{"formula": "Hf2FeIr", "sg": "P4/mmm", "case": "neutral Fe on the Ir site (FeIr), 32-atom simulation cell", "xc": "MS-PBEl", "remark": "doubtful", "net spin moment of the cell [μB]": 6.997}
{"formula": "NaCr3O8", "sg": "C2/m", "case": "P substituting for O (PO) (site 3 of 3), 1 in every 24 substituted", "xc": "PBEsol", "net spin moment of the cell [μB]": 10, "largest spin moment on one atom [μB]": 2.159}
{"formula": "PbSb2O6-type manganese antimonate", "case": "Bi substituting for Sb (BiSb), with 8.33% bismuth", "xc": "r²SCAN", "net spin moment of the cell [μB]": 30, "largest spin moment on one atom [μB]": 4.460}
{"formula": "LiSc2RuO6", "sg": "P21/c", "case": "neutral Li-on-Ru antisite, 40-atom cell", "xc": "r²SCAN", "remark": "not the ground state", "net spin moment of the cell [μB]": 5, "largest spin moment on one atom [μB]": 1.201}
{"formula": "zinc selenite", "sg": "Pnma", "case": "Ag substituting for Zn (AgZn), 1 in every 8 substituted", "xc": "r²SCAN", "net spin moment of the cell [μB]": 1, "largest spin moment on one atom [μB]": 0.440}
{"formula": "SnPtO4", "sg": "I4_1md", "case": "Fe substituting for Pt (FePt), with 12.5% iron", "xc": "MS-B86bl", "net spin moment of the cell [μB]": 1.938, "largest spin moment on one atom [μB]": 1.338}
{"formula": "CrMnO4", "sg": "Cmcm", "case": "In substituting for Cr, 1 in 6", "xc": "HSEsol", "remark": "not the ground state", "net spin moment of the cell [μB]": 27, "largest spin moment on one atom [μB]": 4.187}
{"formula": "SrCa5O6", "sg": "C2/m", "case": "Na substituting for Ca (site 1 of 3), 1 in 15", "xc": "r²SCAN", "remark": "doubtful: the moment doesn't fit the electron count, so bands are partly filled on this k-mesh", "net spin moment of the cell [μB]": 0.782, "largest spin moment on one atom [μB]": 0.149}
{"formula": "La2Ti2SiO9", "sg": "C2/m", "case": "Ca substituting for La (19-fold site), 1 in 4", "xc": "mBEEF", "net spin moment of the cell [μB]": 1, "largest spin moment on one atom [μB]": 0.443}
{"formula": "Ni7Al", "sg": "Fm-3m", "case": "neutral interstitial B (B_i), 32-atom simulation cell", "xc": "r2SCAN+rVV10", "remark": "doubtful", "net spin moment of the cell [μB]": 14.21}
{"formula": "Al6C3N2", "sg": "R-3m", "case": "bismuth-for-aluminum substitution (next to 3 C), 1 in 18", "xc": "rSCAN", "net spin moment of the cell [μB]": 0.013, "largest spin moment on one atom [μB]": 0.002}
{"formula": "Cs5AuAs2", "sg": "R-3m", "case": "Ni substituting for Au (NiAu), 1 in every 4 substituted", "xc": "PBEsol+SOC", "net spin moment of the cell [μB]": 0.996, "largest spin moment on one atom [μB]": 0.602, "largest orbital moment on one atom, in size [μB]": 0.207}